DFT results

crystal, symmetry, system, functional, work function [eV]
niobium diarsenide (NbAs2), C2/m, (40-1) facet, DFT (r2SCAN), 4.99